Computed values

We ran r²SCAN+rVV10 on the etch step (*Si)2(*SiH)SiBr + HBr(g) → (*Si)2SiBr2 + *SiH2 (HBr breaking the Si-Si dimer bond) on H/Si(100)-(2×1) with H-Si-Si-H dimers (1.18 nm² cell) and found that its change in outward dipole moment per cell after the reaction step and removal of any gaseous product, relative to the surface before the step is 0.03 e Å.

We ran r²SCAN+rVV10 on the etch step (*NH)(*O)2SiF + H2O(g) → (*NH)(*O)SiF(OH) + *OH (H2O breaking the Si-O back bond; NH in place of one of the site's O neighbours) on α-cristobalite SiO2(101) with 4.9 single silanols per nm² (1.63 nm² cell) and found that its change in outward dipole moment per cell from the initial surface to the adsorbed products is 0.10 e Å.

When the etch step (*N)2SiF2 + COF2(g) → (*N)SiF3 + *N(COF) (COF2 breaking the Si-N back bond; once the site has reacted with 1 HF; the site also has a dative bond to *NH2) on β-Si3N4(0001) with 6.0 NH2 and 6.0 NH per nm² (1.50 nm² cell) is calculated with r²SCAN+rVV10, the change in outward dipole moment per cell from the initial surface to the adsorbed products is -0.47 e Å.